## OH/NH-terminated β-Si3N4(0001) (6.0 OH/nm², 6.0 NH/nm²), etch step (*N)SiF3 + HF(g) + NH3(g) → *NH + NH3(g) + SiF4(g) (HF breaking the last Si-N back bond, with NH3 as the proton's relay; once the site has reacted with 2 HF), 1.50 nm² surface cell
HSE06-D3(BJ)//r2SCAN+rVV10 with a ωB97M-V cluster correction results
remark: r2SCAN+rVV10 missed its lab check on barriers; the surface is metastable, as it has a lower form
energy of the transition state with respect to the infinitely separated reactants: -0.13 eV
reverse energy barrier ΔE‡ relative to an intermediate: 1.75 eV
largest forward energy span between any two states of the reaction profile, including desorption: 1.35 eV

## tungstenite (WS2) (P6_3/mmc), Nb replacing W, 2H polytype, at the measured lattice, charge -1, atom: W with 6 S at 2.40 Å, 3.2 Å from the defect
r2SCAN ΔSCF results
remark: such values missed their lab check, which had only other elements
ΔBE(W 4f) vs. defect-free bulk: -0.52 eV
initial-state component of the tungsten 4f XPS chemical shift, referenced to the defect-free host: -0.52 eV
final-state term of the W 4f CLS (referenced to the defect-free bulk): 0.00 eV

## interstitial H near the interface of Si4O5N2 on Si(001), 0.9 Å into the Si from interface 2, bonded to 1 N at charge +1, bonded to 1 Si at charge -1
HSE06 hybrid DFT results
remark: one site in one model; its depth differs with its charge
net spin moment, q = -1: 0.00 μ_B
nearest-neighbour distance of the H atom (H–Si), q = -1: 1.734 angstrom
intrinsic atomic orbital (IAO) partial charge of H in charge state -1: -0.25 e

## S in the asymmetric 52.2° Σ75 (3 -4 0)/(2 -11 10) boundary of a bcc Mo bicrystal, lowest arrangement found, 5.37 solute atoms per nm²
RPBE results
remark: not checked against measurements; the solute changed the boundary's structure; a lower structure may exist
mean solute segregation energy relative to the most stable bulk Mo site (negative for binding): -2.39 eV